Calculated properties

1. amorphous Ga-Zn mixed oxide with a molar Ga-to-Zn ratio of 1:1, Ga atom (bonded to 4 O; 3.90 Å from the defect) at interstitial H (charge -1; as H on metal; nearest metals Zn at 1.6 Å, Ga at 1.8 Å, Zn at 2.4 Å, Ga at 3.0 Å and Zn at 3.1 Å): LAK on r2SCAN geometries (remark: such values missed their lab check; a learned potential made the glass; usually not the lowest form at this charge) ⁷¹Ga NMR quadrupolar coupling parameter C_Q 9.8 MHz
2. hydroxylated m-ZrO₂(1̄11) slab with 4.5 bridge-bonded OH per nm² of surface, C atom (in C9H17N2O3Zr; bonded to 3 H and N; one of 3 alike) of the adsorbed product of the step O-Zr(C5H5)(NMe2)2* + O3 → O-Zr(C5H5)(NMe2)(NMeCH2-OOOH)* (earlier: ZrCp(NMe2)3 binds at O-H and loses NMe2 as HNMe2), at a coverage of 0.75/nm²: r2SCAN on r2SCAN+rVV10 geometries (remark: the product may have lower forms) ground-state partial charge on C from Bader analysis 0.31 e, Bader charge of C with the core hole (hole charge included) -0.77 e, Bader electrons gained by the adsorbate upon core-hole creation (overestimates the charge transfer) 0.17, spread of the C 1s initial-state shifts across like atoms (highest minus lowest) 0.41 eV
3. Ti on Al's site in a stack of amorphous Al2O3 between Ru(0001) electrodes, 2.3 Å from the electrode's outer plane at interface 1, at a site bonded to 3 O + 2 Ru, 10.5×10¹³ per cm²: hybrid DFT (HSE06) (remark: one site in one model; run without spin; a hybrid's energy for a metal is a doubtful reference; not checked against measurements) formation energy at the electrode's Fermi level (against hcp Ti and fcc Al) 0.07 eV
4. reaction Ti(CH3CH(CH3)O)4* → Ti(CH3CH(CH3)O)3(CH3C(CH3)O)* + H* on Si-terminated C54-TiSi2(111) precovered with 3.3 N(CH3)2 per nm², surface cell area 1.82 nm²: harmonic transition-state theory on RPBE//rev-vdW-DF2 (remark: may be too fast, as any rise to the separated fragments isn't counted) log10 of the reactive sticking probability at 300 °C, assuming no blocking by the layer -23.2